With DFT (r2SCAN), we obtain for the a-Al2O3–Hf3Ba interface (remark: a learned potential made the glass) a metal work function after separation from the dielectric of 2.341 eV and an unrelaxed interfacial separation energy per unit area of 2.149 J/m².

With DFT (r2SCAN), we obtain for CoZr on amorphous HfO2 (remark: a learned potential made the glass) a metal work function after separation from the dielectric of 3.365 eV and an unrelaxed interfacial separation energy per unit area of 3.403 J/m².

With DFT (r2SCAN), we obtain for the a-ZrO2–largely disordered LuNi interface, with 2 interfacial O atoms per nm² (remark: a learned potential made the glass) a metal work function after separation from the dielectric of 3.201 eV and an unrelaxed interfacial separation energy per unit area of 4.668 J/m².

Calculations on Sr3Be on amorphous Al2O3 with DFT (r2SCAN) (remark: a learned potential made the glass) yield a metal work function after separation from the dielectric of 2.614 eV.

Calculations on crystalline Nb3TiN4 on amorphous Al2O3 with 7 O/nm² between them with DFT (r2SCAN) (remark: a learned potential made the glass) yield a metal work function after separation from the dielectric of 6.279 eV.

With DFT (r2SCAN), we obtain for the a-ZrO2–crystalline TaZrN2 interface, with 2 interfacial O atoms per nm² (remark: a learned potential made the glass) a metal work function after separation from the dielectric of 4.814 eV and an unrelaxed interfacial separation energy per unit area of 4.392 J/m².

With DFT (r2SCAN), we obtain for the a-Al2O3–largely disordered Al3Sr interface, with 4.5 interfacial O atoms per nm² (remark: a learned potential made the glass) a metal work function after separation from the dielectric of 2.867 eV.

With DFT (r2SCAN), we obtain for the a-ZrO2–crystalline Zr3V interface (remark: a learned potential made the glass) a metal work function after separation from the dielectric of 3.627 eV and an unrelaxed interfacial separation energy per unit area of 4.614 J/m².

Calculations on the a-Al2O3–ReSi interface with DFT (r2SCAN) (remark: a learned potential made the glass) yield a metal work function after separation from the dielectric of 4.733 eV and an unrelaxed interfacial separation energy per unit area of 1.358 J/m².

Calculations on the a-HfO2–largely disordered Ta3Ba interface with DFT (r2SCAN) (remark: a learned potential made the glass) yield a metal work function after separation from the dielectric of 2.559 eV and an unrelaxed interfacial separation energy per unit area of 3.484 J/m².

Calculations on crystalline AlRu on amorphous HfO2 with 4.5 O/nm² between them with DFT (r2SCAN) (remark: a learned potential made the glass) yield a metal work function after separation from the dielectric of 4.955 eV and an unrelaxed interfacial separation energy per unit area of 2.903 J/m².

Calculations on the a-HfO2–Mn3Si interface with DFT (r2SCAN) (remark: a learned potential made the glass) yield a metal work function after separation from the dielectric of 4.280 eV and an unrelaxed interfacial separation energy per unit area of 1.929 J/m².

With DFT (r2SCAN), we obtain for the a-HfO2–IrTi interface (remark: a learned potential made the glass) a metal work function after separation from the dielectric of 3.573 eV and an unrelaxed interfacial separation energy per unit area of 3.340 J/m².

With DFT (r2SCAN), we obtain for the a-Al2O3–Bi3Ti interface (remark: a learned potential made the glass) a metal work function after separation from the dielectric of 4.138 eV and an unrelaxed interfacial separation energy per unit area of 0.223 J/m².

With DFT (r2SCAN), we obtain for the a-HfSiO4–CrTi interface (remark: a learned potential made the glass) a metal work function after separation from the dielectric of 3.432 eV and an unrelaxed interfacial separation energy per unit area of 2.498 J/m².

Calculations on crystalline NbTiC2 on amorphous ZrO2 with 4.5 O/nm² between them with DFT (r2SCAN) (remark: a learned potential made the glass) yield a metal work function after separation from the dielectric of 5.058 eV.